Simulation summary

[r2SCAN+rVV10] PbSnO3 [R-3], (11-20) surface, 10.9 Å film: ionization energy = 6.4 eV
[r2SCAN+rVV10] CaLaCuTe3 (010) [P21/m, no. 11], d_slab = 6.4 Å: ionization energy = 4.2 eV
[GGA-PBEsol] In4PAs3 [Pmn21], (100) surface, 10.7 Å film: ionization energy = 4.9 eV
[HSE] La2LuScO6 (11-20) [P-6m2, no. 187], d_slab = 7.5 Å: ionization energy = 5.4 eV
[TM] NaBH3 (110) [P-1, no. 2], d_slab = 11.2 Å: ionization energy = 5.1 eV
[GGA-PBEsol] Cd5S2Te3 [Imm2], (100) surface, 6.6 Å film: ionization energy = 5.5 eV
[r2SCAN+rVV10] Rb2CrCl4 [I4/mmm], (100) surface, 7.4 Å film: ionization energy = 3.7 eV
[EV93] ZnCN2 (zinc cyanamide) [I-42d, no. 122], (110) surface, d_slab = 9.3 Å: ionization energy = 5.7 eV
[HSE06@PBE] AgP2BiSe6 [R-3, no. 148], two-dimensional structure, 1-layer (remark: doubtful): ionization energy = 6.2 eV
[TM] LaAlO3 (lanthanum aluminate) [C2/c, no. 15], (001) surface, d_slab = 11.3 Å: ionization energy = 4.8 eV
[vdW-DF2] YAgSnTe3 [P21/m], (010) surface, 8.5 Å film: ionization energy = 5.4 eV
[HSE] RbK2H2F [I4/mmm], (110) surface, 11.2 Å film: ionization energy = 4.3 eV
[HSE] Sc2InAlN4 [P4/mmm], (110) surface, 11.1 Å film: ionization energy = 4.4 eV
[HSE] In2Ti2O7 (110) [C2/m, no. 12], d_slab = 15.6 Å: ionization energy = 8.1 eV
[GGA-PBEsol] La2ZnTiO6 [P21/c], (010) surface, 11.2 Å film: ionization energy = 5.8 eV
[TM] RbSbS2 [P-1], (010) surface, 9.2 Å film: ionization energy = 4.9 eV